[PET-OMat-S (machine-learned potential)] tetragonal Hf₃Zn₂In (P4/mmm), +0.5% [001] uniaxial strain (remark: without LO-TO splitting): highest optical phonon frequency at Γ = 177 cm-1
[PBEsol] MgBeZn4Te6 (P3m1) (remark: without LO-TO splitting): highest optical phonon frequency at Γ = 468 cm-1
[PBEsol] HfFeIrIn (F-43m), +2.4% biaxial strain in the (110) plane, other dimensions held (remark: without LO-TO splitting): highest optical phonon frequency at Γ = 201 cm-1
[r2SCAN] tetragonal Y₂O₂Te (yttrium oxytelluride) (I4/mmm), -0.8% equibiaxial strain in (110) (remark: without LO-TO splitting): highest optical phonon frequency at Γ = 529 cm-1
[PBEsol] trigonal In₇Sn₂ (P-31m), +0.8% equibiaxial strain in (11-20) (remark: without LO-TO splitting): highest optical phonon frequency at Γ = 101 cm-1
[PBEsol] trigonal V₆CO₂ (P-31m) (remark: without LO-TO splitting): highest optical phonon frequency at Γ = 758 cm-1
[rVV10] Sn3ZnO4 (Amm2), -1% biaxial strain in the (001) plane (remark: without LO-TO splitting): highest optical phonon frequency at Γ = 496 cm-1
[PBEsol] tetragonal Mg₂PdSi₂ (P4/mbm) (remark: without LO-TO splitting): highest optical phonon frequency at Γ = 429 cm-1
[PBEsol] trigonal LaHfNbO₆ (P-31c), -0.5% equibiaxial strain in (0001) (remark: without LO-TO splitting): highest optical phonon frequency at Γ = 712 cm-1
[rVV10] triclinic Al₂Ge₄O₁₁ (P-1) (remark: without LO-TO splitting): highest optical phonon frequency at Γ = 1024 cm-1
[r2SCAN] tetragonal Cd₃SnSe₄ (I-42m), +2% strain along [100], no Poisson relaxation (remark: without LO-TO splitting): highest optical phonon frequency at Γ = 167 cm-1
[r2SCAN] Mo3Ir (Pm-3n), +2% uniaxial strain along [111] (remark: without LO-TO splitting): highest optical phonon frequency at Γ = 264 cm-1
[rev-vdW-DF2] hexagonal Ba₂PdAuP₂ (P-6m2), under 6 GPa pressure (remark: without LO-TO splitting): highest optical phonon frequency at Γ = 288 cm-1
[HSE06+D3] trigonal CaMgVI₆ (P312) (remark: without LO-TO splitting): highest optical phonon frequency at Γ = 228 cm-1
[PET-OMat-S (machine-learned potential)] LaScCu2 (P4/mmm) (remark: without LO-TO splitting): highest optical phonon frequency at Γ = 187 cm-1
[MACE-MPA-0 (machine-learned potential)] tetragonal ZrAu₃ (I4/mmm) (remark: without LO-TO splitting): highest optical phonon frequency at Γ = 144 cm-1